Zn hopping between interstitial positions in hexagonal ZrB2 (No. 191) was studied in r²SCAN, where its magnetic moment of the zinc atom in the minimum-energy configuration equals 0 μ_B, its ground-state relaxation volume equals 22.6 Å3 and its shortest Zn-B distance in the lowest-energy state equals 2.02 angstrom.
Within r²SCAN, the recoil ejection of H from the surface of bare p(2×2) buckled-dimer (100) surface of silicon modified by adding 1.7 HCl per square nanometer (1.18 nm² slab at 0 K, H launched along the outward normal from 0.51 Å below the top atom, 1 bond to substrate Si) is found to have a pre-recoil H–Si bond distance between the kicked species and the surface of 1.49 angstrom and a pre-kick Bader charge of the kicked H of -0.60 e.
an isolated H atom on unsupported monolayer MoS2 (1H phase) with one upper-surface S vacancy was studied in transition-state theory on r2SCAN+rVV10 (remark: not checked against measurements; rough, by a factor of ten or more; no tunnelling), where its log₁₀ of the TST rate in s⁻¹ for crossing the sheet, starting where a guest arriving from above lands, 25 °C equals -22.8, its log10 of the prefactor for crossing the barrier through the sheet in s⁻¹ (from where it lands from above, 25 °C) equals 12.5, its log₁₀ of the TST rate in s⁻¹ for crossing the sheet, starting where a guest arriving from above lands, 400 °C equals -2.9 and its log10 of the prefactor for crossing the barrier through the sheet in s⁻¹ (from where it lands from above, 400 °C) equals 12.8.
Within rev-vdW-DF2, the band of the C-H stretch of CH bonded to two C (one mode per cell) at the reacting site before the step C5H5* + H* → CpH (earlier: CpH dissociates at a bond to H) on Ru(0001) with no preadsorbed species (slab model with a cell area of 1.0 nm²) (remark: such values missed their lab check in r2SCAN+rVV10) is found to have a harmonic vibrational frequency of 2959 cm^-1.
the •As(Ga2As) dangling bond near the Al2O3/GaAs(001) interface with As termination (1.2 Å into the GaAs from interface 1, the upper As-terminated (001) face of GaAs against Al2O3, total charge 0, reaction: among the atoms of As• + HCl, a step that breaks Cl-H and forms As-H) was studied in r2SCAN+rVV10 (remark: one path at one site in one model; not checked against measurements), where its energy of the initial state relative to the neutral passivated site alone and a free H atom equals -1.35 eV and its energy of the final state relative to the neutral passivated site alone and a free H atom equals -3.08 eV.
Within r²SCAN, the N–In complex (N_O–In_Hf) in monoclinic HfO2 (No. 14) (ground-state configuration in each charge state) (remark: one charge would lose its carrier to a band; not checked against measurements) is found to have a (+4/+3) thermodynamic transition level above the valence band edge of 0.00 eV, a d(E_T − E_V)/dp, +4/+3 level of -19 meV/GPa and a d(E_C − E_T)/dp, +4/+3 level of 25 meV/GPa.
Within r2SCAN with HSE06 band edges, Ni in an interstitial position (Ni_i) in MgAl2O4 spinel (No. 227) (growth conditions chosen to minimise the dopant's formation energy, Ni chemical potential 0 eV referenced to the element) (remark: a lower state may be missing; not checked against measurements) is found to have a formation energy in the +2 charge state with the Fermi level at the valence band maximum of -2.64 eV, a formation energy in the +1 charge state with the Fermi level at the valence band maximum of 1.44 eV, a formation energy in the 0 charge state with the Fermi level at the valence band maximum of 6.37 eV, a formation energy in the -1 charge state with the Fermi level at the valence band maximum of 13.88 eV, a formation energy in the -2 charge state with the Fermi level at the valence band maximum of 20.47 eV and a defect formation energy at mid-gap of 4.54 eV.
an H atom in an interstitial position near the boundary between orthorhombic Hf0.5Zr0.5O2(100) and amorphous Al2O3 (depth 6.4 Å in o-Hf0.5Zr0.5O2 (from interface 1), 1 O neighbours at q = +1, 1 Hf + 2 Zr neighbours at q = -1) was studied in HSE06 (remark: one site in one model; shallow levels aren't counted), where its preferred charge state with E_F at the top of the valence band of orthorhombic Hf0.5Zr0.5O2 equals 1 e and its stable charge state with the Fermi level at the CBM of orthorhombic Hf0.5Zr0.5O2 equals -1 e.